First-principles data

BaInGa3 [I-4m2] (+3% (001) biaxial strain) was studied in HSE06 (remark: without LO-TO splitting), where its highest phonon wavenumber at q = 0 (without LO–TO splitting) equals 197 cm-1.